Simulation summary

Crystal & Symmetry & Case & Method & Work function [eV] \\
\hline
DyNi2Ge2 & I4/mmm, No. 139 & (101) slab, top layer a half-occupied layer of Dy, then Ni & r²SCAN & 3.56 \\
Ba5Mg2 & Ibam, No. 72 & (010) slab, top layer Ba, then Ba and Mg & r²SCAN & 2.46 \\
YScAu6 & Pmm2, No. 25 & (010) slab, top layer 2 Au, then ScAu & r²SCAN & 5.05 \\
La2Mg4CoCu & Amm2, No. 38 & (001) slab, top layer 2 Mg, then Cu & r²SCAN & 3.03 \\